r2SCAN+D4 gives AsP (Pnma) a density ρ of 4.06 g/cm^3 and a formation energy with respect to competing phases of 41 meV atom⁻¹.
r2SCAN gives hexagonal LiSrPO$_{4}$ (P6$_{3}$) a calculated electronic band gap of 5.7 eV.